compound, symmetry, case, functional, remark, result
tetragonal KCuO, I4/mmm, hole-type charge carriers, HSE06 + spin-orbit coupling, -, highest power factor over relaxation time (300 K) 9.5 ×10¹⁰ W/(m K² s); highest power factor over relaxation time (600 K) 17 ×10¹⁰ W/(m K² s); highest power factor over relaxation time (900 K) 19 ×10¹⁰ W/(m K² s)
tetragonal CuGa2AsSe2, I-4m2, -, GW (G0W0@HSE06), -, calculated least direct gap 1.18 eV; calculated band gap with spin-orbit coupling 1.14 eV; calculated least direct gap with spin-orbit coupling 1.14 eV
rhombohedral Ti2Se3, R-3c, -, r2SCAN + spin-orbit coupling, -, "orbital moments (spins along a, Ti) -0.020 μB"
hexagonal EuGe3, P63/mmc, -, r2SCAN+U, -, Curie Weiss temperature -41 K
tetragonal Ag2MnGeTe4, I-42m, -, r2SCAN+rVV10, -, rms displacement along one axis at 298 K (Ag) 0.192 Å; rms displacement along one axis at 298 K (Mn) 0.150 Å; rms displacement along one axis at 298 K (Ge) 0.122 Å; rms displacement along one axis at 298 K (Te) 0.143 Å
TiVMoMn, P4mm, -, r2SCAN + spin-orbit coupling, -, "orbital moments (spins along c, Ti) -0.021 μB; orbital moments (spins along c, Mn) 0.010 μB; orbital moments (spins along a, Ti) -0.015 μB"
orthorhombic yttrium oxynitrate, Pcca, at a temperature of 300 K, r2SCAN+rVV10, -, four phonon percent of heat carrying phonons scattering 10; tunnelling percent of conductivity 10
wolframite indium niobate, -, "Nb_i, under the most favorable growth conditions for the defect", r2SCAN with HSE06 band edges, -, formation energy with Fermi level in mid gap -0.88 eV
Rb4ThMo4O16, C2/c, interstitial O, r2SCAN with HSE06 band edges, -, transition level above valence band (+2/+1) 0.14 eV
rhombohedral Y6TeO12, R-3, Te_i, r2SCAN with HSE06 band edges, further charges may be stable, emission width at 300 K (hole capture at charge +3) 0.78 eV
hexagonal CuS(0001)/orthorhombic InGaN2(010) [wurtzite (10-10)] contact, -, -, r2SCAN+rVV10 with HSE06 band edges, this method failed a lab check: a barrier's change between two metals on one substrate, electron barrier 0.45 eV; hole barrier 1.15 eV
monoclinic Ca2BiMnO6, P21/m, -, r2SCAN+U shifted to the HSE06 gap, -, direct absorption at 589 nm 4.3 per μm
V5Cr4Fe, P4/mmm, -, r2SCAN meta-GGA, -, spin wave stiffness 2350 meV Å²; exchange stiffness 19 pJ/m
wadsleyite (magnesium orthosilicate), Imma, Mg_i, r2SCAN with HSE06 band edges, further charges may be stable, transition level above valence band (+2/0) 5.30 eV; transition level below conduction band (+2/0) 1.33 eV
monoclinic Ba5PdAu, C2/c, -, r2SCAN meta-GGA, -, field gradient Vzz (Au) -30.0 ×10²¹ V/m²; field gradient's asymmetry (Au) 0.23
monoclinic AuCrS4, P2/m, 197Au Mössbauer spectroscopy, r2SCAN meta-GGA, -, quadrupole splitting (Au) 2.21 mm/s; field gradient Vzz (Au) 20.1 ×10²¹ V/m²; field gradient's asymmetry (Au) 0.50